First-principles data

| formula | system | functional | remark | ΔE‡ relative to the adsorbed reactants [eV] | ΔE_TS (vs. separated reactants) [eV] | reverse barrier height measured from the adsorbed product state [eV] | effective activation barrier E_eff (maximum height of any state above any preceding state, desorption included) [eV] |
|---|---|---|---|---|---|---|---|
| (101)-oriented alpha-cristobalite SiO₂ with a silanol number of 4.9 OH/nm2 (all single silanols) | reaction Si-O-H* + SiH(NMe2)3 → Si-O-SiH(NMe2)2* + HNMe2 (next cycle's ligand exchange; following O-H* + SiCl4 → O-SiCl3* + HCl and then O-SiCl3* + H2O → O-SiCl2(OH)* + HCl and then O-SiCl2(OH)* + H2O → O-SiCl(OH)2* + HCl and then O-SiCl(OH)2* + H2O → O-Si(OH)3* + HCl; the grafted Si is bonded to one O of the surface), 1.63 nm² cell | HSE06-D3(BJ)//r2SCAN+rVV10 with a ωB97M-V cluster correction | r2SCAN+rVV10 missed its lab check on barriers | 0.72 | -0.47 | 0.84 | 0.72 |